third transition state in the aqueous cleavage of the Nb-O bond of NbO(OH)2-ONbO(OH)2 (a cluster model of Nb2O5) by H2O2, with the O-O bond of H2O2 kept intact, 3 further explicit waters, etchant at 1 mol/L, a path on which the metal first binds the new group; at this point: H transfer by ωB97M-V/SMD//B3LYP-D4 -> Wiberg bond order between the central Nb and the leaving O 0.17, intrinsic atomic orbital partial charge on the central niobium atom 1.81 e, IAO partial charge of the leaving oxygen atom -0.81 e